Calculated properties

Sc₂P₂Se₃Te₃ in Pm, at 4 GPa by HSEsol → calculated lowest direct band-gap energy E_dir 0.408 eV
GaAl₄BP₆ in P3m1 by HSEsol → me* 0.25 mₑ
PbZnSeTe in P3m1 by r2SCAN meta-GGA → hole effective mass (harmonic mean over directions) 0.406 mₑ
Hf₂AlN in R3m by MACE-MPA-0 (machine-learned potential) → volume per atom 15.7 Å^3/atom